Computed values

## FeAsO4·H2O (C2/c)
r2SCAN+U results
formation energy: -1.41 eV/atom

## TlBa4Mo5O20 (I41/a)
r2SCAN+U results
formation energy: -2.43 eV/atom

## LiGaNb2Se4Cl3 (R3)
optB86b-vdW results
formation energy: -1.15 eV/atom

## CrTa16Mo7O48 (P-1)
r2SCAN+U results
formation energy: -2.74 eV/atom

## Sc3Cu5 (P-62m)
r2SCAN results
formation energy: -0.17 eV/atom

## KWO3 (P63/mmc)
r2SCAN results
formation energy: -2.19 eV/atom

## Zr3Ir4Si4 (Immm)
LDA results
formation energy: -1.05 eV/atom

## RbK2NaMg6Sn2O12 (C2/m)
r2SCAN+rVV10 results
formation energy: -2.41 eV/atom